Simulation summary

[HSE06 ΔSCF] Al2O3 on (0001) GaN, Al atom (bonded to 4 O at 1.72 to 1.81 Å; 4.6 Å into the amorphous Al2O3 from the interface at the Ga face (0001) of GaN) in a stack (remark: atoms' shifts narrowly missed their lab check; one small model of the interface; the glass has partly ordered; the frozen core made Al's shifts 12% off in test molecules): Al 2p core-electron binding energy shift (ΔCEBE), with the a-Al2O3 interior average set to zero = -0.20 eV
[r²SCAN ΔSCF on HSE06 geometries] amorphous Al2O3 film on bixbyite-phase In2O3(001), Al atom (bonded to 4 O at 1.75 to 1.81 Å; 2.1 Å from the defect's centre; 2.0 Å into the amorphous Al2O3 from the interface) at an O vacancy (charge +2; 1.2 Å into the amorphous Al2O3 from the interface) in a stack (remark: atoms' shifts narrowly missed their lab check; one small model of the interface; the frozen core made Al's shifts 12% off in test molecules; not converged with the cell's size): Al 2p BE shift (reference: mean peak position inside the amorphous Al2O3, defect absent) = 0.90 eV
[HSE06 ΔSCF on r²SCAN geometries] monoclinic ZrHfO4 (Pc, #7), Al–H defect pair (Al_Hf–H_i), polar orthorhombic phase, Hf and Zr in alternate (001) planes, charge -2, atom: Al with 6 O at 1.89 to 2.11 Å, part of the defect (remark: such values missed their lab check, which had only other elements): Al 2p binding energy minus that of aluminum substituting for hafnium in charge state -1 = -0.16 eV
[PBEsol ΔSCF on r²SCAN geometries] AlN, vacancy–vacancy defect pair (V_Al–V_N), charge -2, atom: Al with 4 N at 1.78 to 1.92 Å, 3.1 Å from the defect (remark: such values missed their lab check, which had only other elements): Al 2p core-electron binding energy shift (ΔCEBE) relative to the pristine lattice = -1.34 eV
[HSE06 ΔSCF] a-Al2O3-coated a-SiO2, Al atom (bonded to 4 O at 1.73 to 1.78 Å; 4.8 Å from the defect's centre; 0.9 Å into the amorphous Al2O3 from the interface) at interstitial H (charge -1; 0.5 Å into the amorphous Al2O3 from the interface) in a stack (remark: atoms' shifts narrowly missed their lab check; one small model of the interface; includes a wider rearrangement of the stack; the frozen core made Al's shifts 12% off in test molecules; not converged with the cell's size): Al 2p binding energy shift with respect to the same atom without the defect = -0.34 eV
[PBEsol ΔSCF on r²SCAN geometries] alpha-Al2O3 (R-3c, #167), Be replacing Al (Be_Al), charge -1, atom: Al with 6 O at 1.87 to 1.95 Å, 3.1 Å from the defect (remark: such values missed their lab check, which had only other elements): Al 2p core-electron binding energy shift (ΔCEBE) relative to the pristine lattice = -0.92 eV
[HSE06 ΔSCF on r²SCAN geometries] Ge, Al–As defect pair (Al_Ge–As_Ge), at the measured lattice, charge 0, atom: Al with 3 Ge at 2.44 to 2.45 Å and 1 As at 2.48 Å, part of the defect (remark: such values missed their lab check, which had only other elements; one k-point can split like atoms by about 0.3 eV): Al 2p binding energy minus that of aluminum substituting for germanium in charge state -1 = 0.63 eV
[HSE06 ΔSCF] a-Al2O3-coated a-InGaZnO4, Al atom (bonded to 3 O at 1.72 to 1.77 Å and 1 N at 1.87 Å; bonded to the added N; 0.5 Å into the amorphous Al2O3 from the interface) at an O vacancy with added NH (charge +2; 1.4 Å into the amorphous InGaZnO4 from the interface) in a stack (remark: atoms' shifts narrowly missed their lab check; one small model of the interface; includes a wider rearrangement of the stack; the passivant doesn't stay bonded at the defect; the frozen core made Al's shifts 12% off in test molecules): Al 2p BE shift (reference: mean peak position inside the amorphous Al2O3, defect absent) = 0.42 eV